DFT results

Q: What does DFT-PBEsol give for MnCu2SiS3Se (Cm, monoclinic) (at 7.5 GPa)?
A: The maximum site-projected spin moment is 4.006 μB.